When MnPd2PtO6 (Cmmm) (+0.75% biaxial strain in the (001) plane) is calculated with MACE-MPA-0 (machine-learned potential), the lowest optical phonon at the zone centre (negative if imaginary) is 111.2 cm⁻¹.
When PdNb (P4/nmm) is calculated with PBEsol, the lowest optical phonon at the zone centre (negative if imaginary) is 135.9 cm⁻¹.
When RuZr5 (Cmmm) is calculated with PBEsol, the lowest optical phonon at the zone centre (negative if imaginary) is 79.31 cm⁻¹.
When Hg3S2Se (Cmc2_1) is calculated with SevenNet-l3i5 (machine-learned potential), the lowest optical phonon at the zone centre (negative if imaginary) is 21.04 cm⁻¹.